DFT results

Compound, Symmetry, Theory, Calculated VBM–CBM gap [eV]
LaYGa2Ge2, P-3m1, DFT-PBEsol, 0.00
Al4PAsSb2, I-42m, B1WC, 1.35